{"formula": "Ba₂AuP(112̄0)", "sg": "No. 166", "case": "9.3-Å-thick slab", "xc": "HSE06", "surface energy [J/m2]": 0.55}
{"formula": "WTiC₂", "sg": "No. 157", "case": "manganese at the titanium position (3-fold site), 1 of 9 replaced", "xc": "r2SCAN", "lattice constant a [Å]": 5.198, "lattice constant c [Å]": 5.711, "mean distance from the doped site to its 3 nearest neighbours [Å]": 1.932, "change in volume per atom [%]": -1.031}
{"formula": "Cs₂TiF₆", "sg": "No. 225", "xc": "r2SCAN", "formation energy [eV/atom]": -3.55}
{"formula": "clinoenstatite-type MgGeO₃", "case": "boron at the germanium position, 1 of 8 replaced", "xc": "r²SCAN+D3(BJ)", "substitution energy [eV]": 0.66}
{"formula": "CsUCuS3", "sg": "Cmcm", "case": "As substituting for S (6-fold site), 1 in 18", "xc": "PBEsol", "density of states within about 0.4 eV of the Fermi level [states/eV per atom]": 0.936, "spin polarisation near the Fermi level [%]": 96.04, "net spin moment of the cell [μB]": 11, "largest spin moment on one atom [μB]": 1.741}
{"formula": "MgHf₄N₅(001)", "sg": "No. 87", "case": "8.9-Å-thick slab", "xc": "r²SCAN+D3(BJ)-ATM", "density of states within about 0.2 eV of the Fermi level [states/eV per atom]": 0.166}
{"formula": "ordered Ti₂Ga₀.₅Al₀.₅N", "sg": "No. 187", "case": "neutral aluminum-on-titanium antisite defect (site 2 of 2), 32-atom host supercell", "xc": "r2SCAN", "mean outward shift of the defect site's first shell of neighbours [Å]": -0.050, "largest shift of a host atom [Å]": 0.051}
{"formula": "TaNb3Al12", "sg": "P2/m", "case": "neutral Ta-on-Al antisite (site 3 of 6), 32-atom cell, from the pure elements", "xc": "HSE06", "remark": "doubtful: it includes the strain energy of another functional's geometry", "formation energy [eV]": 1.94}
{"formula": "LiAlP₂S₆", "case": "lead at the phosphorus position in a sheet, 1 of 8 replaced", "xc": "r2SCAN", "electron affinity [eV]": 6.20}
{"formula": "IrPt", "sg": "R-3m", "case": "(10-11) surface, 9.5 Å film", "xc": "optB88-vdW", "remark": "doubtful: it includes the strain energy of another functional's geometry", "surface energy [J/m2]": 2.53}
{"formula": "Pd₃In", "sg": "No. 221", "xc": "PBEsol+DMFT", "largest lasting moment of a d shell in the paramagnet [μB]": 0.032, "largest instantaneous moment of a d shell [μB]": 0.672, "mass enhancement of the quasiparticles": 1.053}
{"formula": "beta-KP₂BiSe₆", "case": "neutral selenium-on-bismuth antisite defect, 40-atom host supercell", "xc": "LDA", "calculated widest gap near the Fermi level [eV]": 1.019, "calculated gap between filled and empty levels [eV]": 0.220}
{"formula": "TaGaOCl₄", "sg": "No. 5", "case": "atomically thin sheet, 2 monolayers", "xc": "rVV10", "hole mass (harmonic mean over directions) [m_e]": 0.670}
{"formula": "HfTaV₂Ge₂", "sg": "No. 99", "case": "neutral hafnium vacancy defect, supercell size: 24 atoms, reference: pure elements", "xc": "HSE06", "remark": "doubtful: it includes the strain energy of another functional's geometry", "formation energy [eV]": 4.14}
{"formula": "Cs₂CeI₆(111)", "sg": "No. 225", "case": "20.3-Å-thick slab", "xc": "r2SCAN", "remark": "doubtful: it includes the strain energy of another functional's geometry", "surface energy [J/m2]": 0.05}
{"formula": "Sr₂CaCu₂", "sg": "No. 127", "case": "cadmium at the calcium position, 1 of 6 replaced", "xc": "r2SCAN", "substitution energy [eV]": -0.35}
{"formula": "Mo3C2Si", "sg": "P63/mmc", "case": "W substituting for Mo (6-fold site), 1 in 24", "xc": "PET-OMat-S (machine-learned potential)", "substitution energy [eV]": 0.25}
{"formula": "Sr₂Au₂Sb", "sg": "No. 127", "xc": "SOGGA", "volume [Å³/atom]": 26.3}
{"formula": "Zr₃VTe₈", "sg": "No. 166", "xc": "rVV10", "bulk modulus [GPa]": 28}
{"formula": "Ti₄Nb₄Zn(100)", "sg": "No. 139", "case": "14.0-Å-thick slab", "xc": "PBEsol", "surface energy [J/m2]": 2.29}
{"formula": "Cs₂RbI₃", "sg": "No. 71", "xc": "PBEsol", "electron effective mass [m_e]": 0.33}
{"formula": "WMoCrC3", "sg": "P3m1", "case": "neutral Cr vacancy, 24-atom cell, from the pure elements", "xc": "PET-OMat-S (machine-learned potential)", "formation energy [eV]": 5.44}
{"formula": "TiCo₂Al₂", "case": "(100) slab, thickness ≈ 11 Å", "xc": "EV93", "remark": "doubtful", "work function [eV]": 3.38}
{"formula": "Mg₃Pd(112̄0)", "sg": "No. 194", "case": "9.2-Å-thick slab", "xc": "r2SCAN", "mean distance to the nearest neighbour [Å]": 2.659, "distance between the film's outermost nuclei [Å]": 7.184, "shortest distance between two atoms [Å]": 2.534}